crystal  system  theory  remark  result
CH2CHCH2* dissociation to CH2CHCH* and H* on NiSi(010) with mixed Ni/Si termination (indexed with b < a < c)  -  optB88-vdW//rev-vdW-DF2  not checked against measurements  reaction energy (each species adsorbed separately) 0.09 eV
β-Si3N4(10-10) with 4.5 NH2 and 4.5 NH per nm²  etch step (*N)3Si(NH2) + HCl(g) → (*N)3SiCl + NH3(g) (HCl replacing NH2), 1.32 nm² cell  HSE06-D3(BJ)//r2SCAN+rVV10 with a ωB97M-V cluster correction  not checked against measurements  reaction energy (from the separated reactants to the separated products) -0.30 eV; reaction energy (from the separated reactants to the adsorbed products, before desorption) -0.71 eV; desorption energy of the gaseous product 0.41 eV
adsorbed SiH2N(CH3)2 splitting into adsorbed N(CH3)2 and SiH2 on tetragonal MoSi2(110) with Mo/Si termination  -  optB88-vdW//rev-vdW-DF2  not checked against measurements  reaction energy (each species adsorbed separately) 0.10 eV
scission of the bond between Al and CH3CH(CH2)CH3 in Al(CH3CH(CH2)CH3)2(acac)* giving Al(CH3CH(CH2)CH3)(acac)* + CH3CH(CH2)CH3* on the Al/Ru-terminated RuAl(110) slab  acac: acetylacetonate  r2SCAN+rVV10//rev-vdW-DF2  this method puts whole depositions too far uphill; the slab's lower magnetic state isn't used  reaction energy (each species adsorbed separately) -0.77 eV
reaction Ni(iPr-dad)* → Ni* + iPr-dad* on Al-terminated NiAl(100)  iPr-dad: 1,4-diisopropyl-1,4-diazabutadiene  optB88-vdW//rev-vdW-DF2  this method puts whole depositions too far uphill  reaction energy (each species adsorbed separately) -0.47 eV
the reaction HCOOH* → HCO* + OH* on Rh(111) precovered with 1.9 (MeCp) per nm²  1.57 nm² cell  r2SCAN+rVV10//rev-vdW-DF2  not checked against measurements; the slab's lower magnetic state isn't used  reaction energy (each species adsorbed separately) -0.36 eV
dimerized silicon (100)-(2×1) whose dimers each carry one hydrogen atom and one OH group, the latter always on the same side of the row  reaction O-H* + O-Sn(NMe2)3* → (O)2Sn(NMe2)2* + HNMe2 (later ligand exchange; following O-H* + Sn(NMe2)4 → O-Sn(NMe2)3* + HNMe2; the grafted Sn is bonded to one O of the surface), 1.18 nm² cell  rev-vdW-DF2//r2SCAN+rVV10  not checked against measurements; may be largely strain  reaction energy (to the separated products) 0.36 eV; reaction energy (to the adsorbed products, before desorption) -0.18 eV; desorption energy of the gaseous product 0.54 eV
reaction Al(N(CH3)2)(MeCp)* → Al(N(CH3)2)* + (MeCp)* on Al-terminated D023-ZrAl3(110)  -  RPBE//rev-vdW-DF2  this method puts whole depositions too far uphill  reaction energy (each species adsorbed separately) 0.30 eV
surface step Co(acac)3* + O* → Co(acac)2* + CH3C(O)2CHC(CH3)O* on the cobalt (0001) surface  acac: acetylacetonate  RPBE//rev-vdW-DF2  this method puts whole depositions too far uphill  reaction energy (each species adsorbed separately) 0.70 eV
formation of 2 NH2* from N2H4* on Ru(10-15) with acac preadsorbed at an areal density of 1.8 nm⁻²  1.69 nm² cell, acac: acetylacetonate  RPBE//rev-vdW-DF2  not checked against measurements  reaction energy (each species adsorbed separately) -1.78 eV
the reaction SiH2I* → SiH2* + I* on Si-terminated Mo5Si3(110)  -  rev-vdW-DF2  not checked against measurements  reaction energy (each species adsorbed separately) -0.45 eV
SiOₓ glass (x = 1.5, simulated as Si44O66)  reaction Si-O + HCl → Si-Cl + H-O of one molecule with one Si-O bond, at one 1.63 Å bond picked for a low product, with the attacked Si bonded to 4 O, and the leaving O to 2 Si at an angle of 153° to the bond  r2SCAN on r2SCAN+rVV10 geometries  the same calculation in r2SCAN+rVV10 missed its lab check on reaction energies; the glass is a bond-switching model  reaction energy (from the free gas and the empty glass, negative if favourable) 0.04 eV
a-Zn2SiO4  reaction Si-O + HCl → Si-Cl + H-O of one molecule with one Si-O bond, at one 1.65 Å bond picked for a low transition state, with the attacked Si bonded to 4 O, and the leaving O to 1 Si and 3 Zn at angles of 89°, 121° and 123° to the bond  rev-vdW-DF2 on r2SCAN+rVV10 geometries  the same calculation in r2SCAN+rVV10 missed its lab check on reaction energies; a learned potential made the glass; other bonds change too; the search is unsure in glasses with a metal; the molecule splits at another bond first; the attacked bond doesn't fully break  reaction energy (from the free gas and the empty glass, negative if favourable) 0.94 eV
decomposition of adsorbed Co(PF3)2 to adsorbed Co(PF3) and adsorbed PF3 on Co/Si-terminated CoSi2(110)  -  r2SCAN+rVV10//rev-vdW-DF2  this method puts whole depositions too far uphill  reaction energy (each species adsorbed separately) -1.81 eV
reaction AlH(dmap)* → AlH* + dmap* on Al/Cu-terminated η2-CuAl(001) (axes b < c < a)  dmap: 1-dimethylamino-2-propoxide  RPBE//rev-vdW-DF2  this method puts whole depositions too far uphill  reaction energy (each species adsorbed separately) 0.50 eV
SiOₓ glass (x = 1.75, simulated as Si40O70)  reaction Si-Si + H2 → Si-H + H-Si of one molecule with one Si-Si bond, at one 2.37 Å bond picked for a low transition state and for a low product, with the attacked Si bonded to 3 O and 1 Si, and the leaving Si to 3 O and 1 Si at angles of 107°, 110° and 112° to the bond  PBE0-D3(BJ) on r2SCAN+rVV10 geometries  the same calculation in r2SCAN+rVV10 missed its lab check on reaction energies; the glass is a bond-switching model  reaction energy (from the free gas and the empty glass, negative if favourable) -0.16 eV